Simulation summary

| compound | space group | theory | electronic density of states near the Fermi level (within about 0.2 eV) [states/eV per atom] | average band velocity magnitude at EF [10⁵ m/s] |
|---|---|---|---|---|
| rhombohedral Sr2AuAl | R3m | HSE06 | 0.686 | 4.456 |